Computed values

SevenNet-0 (machine-learned potential) gives MgCdZnS3 in Cm, no. 8 a ΔHf of -0.95 eV per atom. Measurements on Pb3O4 (P42/mbc) find a formation enthalpy of -171.7 kcal/mol, or -1.064 eV/atom (red lead, 298 K). DFT-LDA predicts that red lead (Pb3O4) (remark: doubtful: it includes the strain energy of another functional's geometry) has a ΔHf of -1.35 eV per atom. DFT-LDA predicts that CsKTaBr4I2 in I-4m2 has a ΔHf of -1.49 eV per atom. PET-OMAD-S (machine-learned potential) gives YRh3P in I4mm, no. 107 a ΔHf of -0.95 eV per atom.